DFT results

Formula & Case & Method & Remark & Result \\
\hline
isolated slab with 6 metal-atom layers built from bulk ferroelectric Pca21 ZrO2 in the (100) orientation & polar axis c, 1×2 cell, bare, doped with 1 Ge for Zr per 51 Å² cell, dopants in the second cation layer & one-shot HSE06 on r2SCAN+rVV10 orbitals and geometries & not checked against measurements; includes the doped film's leaving its phase & Ge dissolution energy from rutile-phase GeO2, with monoclinic ZrO2 as by-product -0.068 eV per Ge \\
isolated slab with 6 metal-atom layers built from bulk ferroelectric Pca21 Hf0.5Zr0.5O2 in the (100) orientation & polar axis c, Hf and Zr in alternate planes, 1×2 cell, bare, doped with 1 Ge for Hf per 51 Å² cell, dopants in the middle layers & r2SCAN on r2SCAN+rVV10 geometries & not checked against measurements; includes the doped film's leaving its phase & Ge dissolution energy from rutile-phase GeO2, with monoclinic HfO2 as by-product -0.055 eV per Ge \\